V₂OF₄ (space group No. 2) by r2SCAN0 → calculated maximum gap around the Fermi energy 4.038 eV, calculated HOMO-LUMO gap 4.038 eV, largest atomic spin magnetic moment 1.608 Bohr magnetons